We ran r2SCAN+rVV10 on the band of the symmetric Si-Cl stretch of Cl bonded to Si (mixed with the Si-Si stretch of SiH bonded to two Cl and Si; one mode per cell) at the reacting site after the step SiHCl3(g) → SiHCl2* + Cl* (at two bonded surface atoms (bare Si and bare Si)) on Si(110) slab with H atoms on the remaining surface sites (cell area 1.3 nm²) (remark: the product may have lower forms) and found that its average length of the stretching bonds is 2.054 Å, its Cartesian interatomic force constant along the bond is 14.5 eV/Å² and its proportion of the band due to the named motion is 62 %. We ran r2SCAN+rVV10 on the band of the N-C stretch of CH3 bonded to N (mixed with the N-C stretch of CH2 bonded to C and N; skeletal bend at Hf bonded to five N; the higher in wavenumber of 2 such; one mode per cell) at the reacting site after the step N-H* + Hf(NEtMe)4 → N-Hf(NEtMe)3* + HNEtMe on low-cristobalite SiO2(101) (NH2 coverage: 4.9 nm⁻²) (cell area 1.6 nm²) (remark: one of several forms of this termination; the product may have lower forms) and found that its average length of the stretching bonds is 1.457 Å, its Cartesian interatomic force constant along the bond is 19.2 eV/Å² and its proportion of the band due to the named motion is 27 %. We ran r2SCAN+rVV10 on the band of the symmetric C-H stretch of CH3 bonded to O (3 modes per cell) at the reacting site after the step N-H* + Hf(OMe)4 → N-Hf(OMe)3* + MeOH on β-Si3N4(0001) (NH2: 6.0 nm⁻², NH: 6.0 nm⁻²) (cell area 1.5 nm²) (remark: the product may have lower forms) and found that its average length of the stretching bonds is 1.102 Å and its Cartesian interatomic force constant along the bond is 27.0 eV/Å².